formula, space group, method, remark, result
CrSbTe3, "Pnma, orthorhombic", r2SCAN+rVV10, -, electron effective mass m* 1.30 m₀
IrPdAl2, P4/mmm, r²SCAN, -, interband ε2 at 0.5 eV 24; interband ε2 at 0.75 eV 33; interband ε2 at 1 eV 19; interband ε2 at 1.25 eV 13; interband ε2 at 1.5 eV 9.1; interband ε2 at 2 eV 6.7
PdCu2Ag, Fm-3m, r²SCAN, -, optical reflectivity R at 450 nm 55 %; optical reflectivity R at 550 nm 61 %; optical reflectivity R at 633 nm 63 %; optical reflectivity R at 650 nm 63 %
Ba2BiAlS5, "Pnma, orthorhombic", HSE06, -, calculated band gap 3.32 eV
CdInAsS, "R3m, rhombohedral", r2SCAN+rVV10, -, Cd 4d electron count per atom (filled states) 10; barycentre of the filled part of the Cd 4d band referenced to the valence band edge Ev -8.43 eV; In 5s electron count per atom (filled states) 1.0; barycentre of the filled part of the In 5s band referenced to the valence band edge Ev -6.03 eV; In 5p electron count per atom (filled states) 1.7; As 4s electron count per atom (filled states) 1.5
Lu3U2O10, "C2/m, monoclinic", r2SCAN+U, -, saturation magnetic polarisation Js 0.064 T
Sr2AuZn2, "C2/m, monoclinic", r²SCAN, -, "absorption cross section per particle volume (C_abs/V) for a small sphere immersed in water, 400 to 700 nm 36 μm²/μm³; absorption cross section per particle volume (C_abs/V) for a small sphere immersed in water, 700 to 1350 nm 5.1 μm²/μm³"
Ca2PdZn2, "C2/c, monoclinic", r²SCAN, -, ħω_p 3.53 eV; root mean square (RMS) electron velocity on the Fermi surface 4.63 ×10⁵ m/s; ρ0λ product 20.6 ×10⁻¹⁶ Ω m²; min. plasma freq. 3.18 eV; max. plasma freq. 3.94 eV; resistivity–mean free path product along the best axis 18.4 ×10⁻¹⁶ Ω m²
CaYPt10, "Pmmm, orthorhombic", r²SCAN, -, optical reflectivity R at 450 nm 60 %; optical reflectivity R at 550 nm 65 %; optical reflectivity R at 633 nm 67 %; optical reflectivity R at 650 nm 67 %
Sr8Ag2P, "C2/m, monoclinic", r2SCAN+rVV10, -, ΔEf -0.30 eV per atom
TiAgZn6, "P4/mmm, tetragonal", r²SCAN, "metallic, and in good metals electrons carry most of the heat", "Pugh's ratio B/G 2.18; P-wave velocity VP 4.68 km s⁻¹; shear-wave speed cs 2.50 km s⁻¹; mean acoustic wave velocity 2.79 km s⁻¹; TD 339 K; κL,min 0.90 W/(m·K)"
Zn2TeS, "P-4m2, tetragonal", r²SCAN, -, S 3p electron count per atom (filled states) 5.2; barycentre of the filled part of the S 3p band referenced to the valence band edge Ev -3.23 eV
Sc6CAs2, "P21/c, monoclinic", r²SCAN, -, "Sc 3d electron count per atom (filled states) 1.9; scandium 3d band centre (filled states only, Fermi level at zero) -1.86 eV; C 2p electron count per atom (filled states) 3.5; carbon 2p band centre (filled states only, Fermi level at zero) -2.73 eV; As 4s electron count per atom (filled states) 1.6; arsenic 4s band centre (filled states only, Fermi level at zero) -11.70 eV"
CuCoZrS4, "Imma, orthorhombic", r²SCAN, -, mean atomic volume 17.9 Å^3/atom
BiTeBr, "P3m1, trigonal", r2SCAN + spin-orbit coupling, -, spin splitting of the valence band 160 meV; conduction-band spin splitting 130 meV; conduction-band spin-splitting coefficient α 2.2 eV Å
Rh2PdSn4, "C2/m, monoclinic", r²SCAN, -, ΔEf -0.41 eV per atom
Cs2Li2PaSe4, "C2/m, monoclinic", r2SCAN+rVV10 shifted to the HSE06 gap, -, refractive index for 589 nm light polarised parallel to the c-axis 2.13; index of refraction at 589 nm along a principal axis tilted 3° from b 2.22; refractive index n for 589 nm light polarised nearly normal to the b–c plane 2.23
LaY2Co2, "C2/c, monoclinic", r²SCAN, -, average QTAIM charge of La 0.63 e; average QTAIM charge of Y 1.37 e; average QTAIM charge of Co -1.69 e
C11H14O3, "P1, triclinic", r2SCAN+rVV10, -, C 2p electron count per atom (filled states) 2.8; barycentre of the filled part of the C 2p band referenced to the valence band edge Ev -4.54 eV; H 1s electron count per atom (filled states) 0.7; barycentre of the filled part of the H 1s band referenced to the valence band edge Ev -4.94 eV; O 2p electron count per atom (filled states) 4.5; barycentre of the filled part of the O 2p band referenced to the valence band edge Ev -3.49 eV
Cu3Fe4CmO12, Im-3, r2SCAN+U, -, Vzz at the Cu nucleus -13.2 ×10²¹ V/m²; copper electric field gradient (EFG) asymmetry parameter 0.27; Cu NQCC (absolute value) 70.1 MHz; highest ν_NQR(Cu) 35.5 MHz; Vzz at the Fe nucleus -0.56 ×10²¹ V/m²; iron electric field gradient (EFG) asymmetry parameter 0.00
Fr2LiVS4, "Fddd, orthorhombic", r2SCAN+rVV10, -, S NQCC (absolute value) 2.36 MHz; highest ν_NQR(S) 1.18 MHz
CsKUS3, C2/c, r2SCAN+rVV10, -, ΔEf -1.63 eV per atom
Sr2Ag6Zn, "P-3m1, trigonal", r²SCAN, -, optical reflectivity R at 450 nm 72 %; optical reflectivity R at 550 nm 77 %; optical reflectivity R at 633 nm 78 %; optical reflectivity R at 650 nm 77 %
La2FeAuC, "P4/mmm, tetragonal", r²SCAN, -, logarithmic derivative of the magnetic moment with respect to volume 0.97; bulk modulus B 86.1 GPa